{"formula": "EuPtSbO6", "sg": "P-31c", "xc": "DFT (r2SCAN)", "nearest-neighbour Sb–O distance [angstrom]": 2.00, "nearest-neighbour Pt–O distance [angstrom]": 2.01, "nearest-neighbour Eu–O distance [angstrom]": 2.36}
{"formula": "RbPdU2S4", "sg": "Cmcm", "xc": "DFT (r2SCAN)", "nearest-neighbour Pd–S distance [angstrom]": 2.43, "nearest-neighbour U–S distance [angstrom]": 2.72, "nearest-neighbour Rb–S distance [angstrom]": 3.18}
{"formula": "Ca6Pb2NF", "sg": "Fm-3m", "xc": "DFT (r2SCAN)", "nearest-neighbour Ca–N distance [angstrom]": 2.36, "nearest-neighbour Ca–F distance [angstrom]": 2.55, "nearest-neighbour Ca–Pb distance [angstrom]": 3.48}
{"formula": "WMnFe", "sg": "R-3m", "xc": "DFT (r2SCAN)", "Fe–Fe nearest-neighbor distance [angstrom]": 2.28, "Mn–Mn nearest-neighbor distance [angstrom]": 2.37, "nearest-neighbour Mn–Fe distance [angstrom]": 2.40, "nearest-neighbour W–Fe distance [angstrom]": 2.76, "nearest-neighbour W–Mn distance [angstrom]": 2.77}
{"formula": "CsMgNiCl6", "sg": "C2", "xc": "r2SCAN+U+rVV10", "nearest-neighbour Ni–Cl distance [angstrom]": 2.25, "nearest-neighbour Mg–Cl distance [angstrom]": 2.42, "nearest-neighbour Cs–Cl distance [angstrom]": 3.39}
{"formula": "Ti2Pd3Cu2", "sg": "C2/m", "xc": "DFT (r2SCAN)", "Cu–Cu nearest-neighbor distance [angstrom]": 2.58, "nearest-neighbour Pd–Cu distance [angstrom]": 2.62, "nearest-neighbour Ti–Pd distance [angstrom]": 2.64}
{"formula": "Li3CeBi2S6", "sg": "C2/m", "xc": "DFT (r2SCAN)", "nearest-neighbour Li–S distance [angstrom]": 2.61, "nearest-neighbour Bi–S distance [angstrom]": 2.80, "nearest-neighbour Ce–S distance [angstrom]": 2.85}
{"formula": "La2Ga3Si2", "sg": "C2/m", "xc": "DFT (r2SCAN)", "Si–Si nearest-neighbor distance [angstrom]": 2.35, "nearest-neighbour Ga–Si distance [angstrom]": 2.69, "nearest-neighbour La–Ga distance [angstrom]": 3.11}
{"formula": "La2NiZn3", "sg": "Pmm2", "xc": "DFT (r2SCAN)", "nearest-neighbour Ni–Zn distance [angstrom]": 2.54, "Zn–Zn nearest-neighbor distance [angstrom]": 2.57, "nearest-neighbour La–Ni distance [angstrom]": 3.02, "nearest-neighbour La–Zn distance [angstrom]": 3.09}
{"formula": "ZrSnSe4", "sg": "P2/m", "xc": "r2SCAN+rVV10", "nearest-neighbour Sn–Se distance [angstrom]": 2.69, "nearest-neighbour Zr–Se distance [angstrom]": 2.69}
{"formula": "K3La2ErSe6", "sg": "C2/m", "xc": "r2SCAN+rVV10", "nearest-neighbour Er–Se distance [angstrom]": 2.87, "nearest-neighbour La–Se distance [angstrom]": 3.01, "nearest-neighbour K–Se distance [angstrom]": 3.27}
{"formula": "Cs2Sc2NpS6", "sg": "C2/m", "xc": "r2SCAN+rVV10", "nearest-neighbour Sc–S distance [angstrom]": 2.61, "nearest-neighbour Np–S distance [angstrom]": 2.69, "nearest-neighbour Cs–S distance [angstrom]": 3.43}
{"formula": "Sc2Mn4Al3C3", "sg": "C2/c", "xc": "DFT (r2SCAN)", "nearest-neighbour Mn–C distance [angstrom]": 1.96, "nearest-neighbour Sc–C distance [angstrom]": 2.27, "Al–Al nearest-neighbor distance [angstrom]": 2.61}
{"formula": "Sc2Zr2Zn", "sg": "I4/mmm", "xc": "DFT (r2SCAN)", "nearest-neighbour Sc–Zn distance [angstrom]": 2.91, "Zr–Zr nearest-neighbor distance [angstrom]": 3.21}
{"formula": "LiSb4F13", "sg": "I-4", "xc": "DFT (r2SCAN)", "nearest-neighbour Sb–F distance [angstrom]": 1.96, "nearest-neighbour Li–F distance [angstrom]": 2.19}
{"formula": "CrSnSe2", "sg": "R-3m", "xc": "DFT (r2SCAN)", "nearest-neighbour Cr–Se distance [angstrom]": 2.50, "nearest-neighbour Sn–Se distance [angstrom]": 2.91}
{"formula": "HfNbCu2Sn4", "sg": "P4mm", "xc": "DFT (r2SCAN)", "nearest-neighbour Cu–Sn distance [angstrom]": 2.61, "Sn–Sn nearest-neighbor distance [angstrom]": 2.89, "nearest-neighbour Hf–Sn distance [angstrom]": 2.98, "nearest-neighbour Nb–Sn distance [angstrom]": 2.98}
{"formula": "YPuNBr3", "sg": "C2/m", "xc": "r2SCAN+rVV10", "nearest-neighbour Y–N distance [angstrom]": 2.25, "nearest-neighbour Pu–N distance [angstrom]": 2.34, "nearest-neighbour Y–Br distance [angstrom]": 2.89, "nearest-neighbour Pu–Br distance [angstrom]": 2.99}
{"formula": "Y4Ni10Ga21", "sg": "C2/m", "xc": "DFT (r2SCAN)", "nearest-neighbour Ni–Ga distance [angstrom]": 2.34, "nearest-neighbour Y–Ga distance [angstrom]": 2.86}
{"formula": "C4H6FKN2O6S", "sg": "P-1", "xc": "r2SCAN+rVV10", "nearest-neighbour O–H distance [angstrom]": 0.97, "nearest-neighbour N–H distance [angstrom]": 1.02, "nearest-neighbour C–H distance [angstrom]": 1.09, "nearest-neighbour C–O distance [angstrom]": 1.22, "nearest-neighbour C–F distance [angstrom]": 1.38, "nearest-neighbour O–S distance [angstrom]": 1.46}
{"formula": "YHBr3", "sg": "P2/c", "xc": "r2SCAN+rVV10", "H–H nearest-neighbor distance [angstrom]": 0.75, "nearest-neighbour Y–Br distance [angstrom]": 2.75}
{"formula": "Mg3Ga7", "sg": "C2/m", "xc": "DFT (r2SCAN)", "nearest-neighbour Mg–Ga distance [angstrom]": 2.86, "Ga–Ga nearest-neighbor distance [angstrom]": 2.88}
{"formula": "ScMoB4", "sg": "P6/mmm", "xc": "DFT (r2SCAN)", "B–B nearest-neighbor distance [angstrom]": 1.77, "nearest-neighbour Mo–B distance [angstrom]": 2.41, "nearest-neighbour Sc–B distance [angstrom]": 2.49}
{"formula": "Sc2Ni4Zn5", "sg": "Fmmm", "xc": "DFT (r2SCAN)", "nearest-neighbour Ni–Zn distance [angstrom]": 2.41, "Zn–Zn nearest-neighbor distance [angstrom]": 2.41, "nearest-neighbour Sc–Ni distance [angstrom]": 2.79}